crystal & symmetry & measured & method & remark & formation energy per atom [eV per atom] \\
\hline
As₂SO & P-1, triclinic & - & HSE06+D3(BJ) & doubtful: it includes the strain energy of another functional's geometry & -0.30 \\
Au₅Sn & C2/m, monoclinic & Au5Sn (ζ′, hcp, R32): formation enthalpy = -34.8 kJ/mol & PBEsol & - & -0.05 \\
ordered Cd₀.₇₅Zn₀.₂₅Te & P3m1, trigonal & - & PBEsol & - & -0.37 \\
Fe₃NiB₂ & Fmm2, orthorhombic & - & vdW-DF & doubtful: it includes the strain energy of another functional's geometry & -0.21 \\
NbWSi & Pnma & - & r2SCAN & - & -0.44 \\
Ca₃STe₂ & I4/mmm, tetragonal & - & SCAN+rVV10 & - & -2.00 \\
ordered Cd₀.₅Zn₀.₅S & Cm, monoclinic & - & MACE-MPA-0 (machine-learned potential) & - & -0.72 \\
YScAs₂ & R-3m, rhombohedral & - & r2SCAN & - & -1.71 \\